First-principles data

Task: estimate the HSE result for tetragonal RbCdCl2Br [P4/mmm, #123].
Answer: computed energy band gap 2.6 eV